Simulation summary

compound; system; theory; remark; dissociation energy D_0 [eV]
gas-phase dissociation Sn(OH)(dmamp)⁺ → Sn(dmamp) + OH⁺; dmamp: 1-dimethylamino-2-methyl-2-propoxo; ωB97M-V//ωB97X-D3(BJ); not checked against measurements; 9.39